In4B3P6Sb (R3m) was studied in DFT-HSE06, where its calculated smallest direct gap equals 0.166 eV.
Ir4Co (#166) was studied in MACE-MPA-0 (machine-learned potential), where its bulk modulus equals 360 GPa.